Q: What does r²SCAN+SOC give for the neutral strontium vacancy (next to 7 Cu and 6 Sr) in Sr₄Cu₃Ga (space group #25) (32-atom supercell, referenced to the pure elements) (remark: doubtful: it includes the strain energy of another functional's geometry)?
A: The E_f is 1.57 eV.

Task: estimate the r²SCAN+D4 result for the (001) surface of SrMgAg (space group Pnma) (8.8 Å film) (remark: doubtful: it includes the strain energy of another functional's geometry).
Answer: γ_surf 0.69 J/m²

Q: What does r2SCAN give for MnSn₄TeSe₄ (space group #87)?
A: The volume is 27.3 A^3/atom.

Task: estimate the r²SCAN+rVV10 result for Cr₃NAs (space group #140).
Answer: DOS within ~0.2 eV of EF 0.658 states/eV per atom, near-EF spin polarization 12.71 % and largest local magnetic moment (spin contribution) 2.331 Bohr magnetons

Q: What does optPBE-vdW give for a neutral potassium interstitial in WAs₂ (space group #12) (supercell size: 36 atoms)?
A: The DOS within ~0.4 eV of EF is 0.426 states/eV per atom.

Q: What does PBEsol give for Ti₃Ir₂Zn₃ (space group #189) (remark: without LO-TO splitting)?
A: The ω_max(Γ) is 328 1/cm.

Task: estimate the vdW-DF2 result for ordered Cd₀.₂Hg₀.₈S₀.₂Se₀.₈ (space group #119).
Answer: calculated bandgap 0.00 eV

Q: What does HSE12 give for Sn5Ge11 (space group Cm)?
A: The DOS within ~0.4 eV of EF is 0.035 states/eV per atom.